First-principles data

optB88-vdW//r2SCAN+rVV10 gives the reaction [C5H14NSi]* + HfCp2Cl2 → Cl* + [C5H14NSi]Hf(C5H5)2Cl* (HfCp2Cl2 = dichlorobis(cyclopentadienyl)hafnium) at a full inhibitor layer of (dimethylamino)trimethylsilane (bound by SiMe3(NMe2) → SiC5H14N* + ½ H2; 1.9 per nm²) on bare Ru(0001) (1.57 nm² cell) (remark: not checked against measurements) an adsorbed-product state energy with respect to the isolated reactants of -0.09 eV.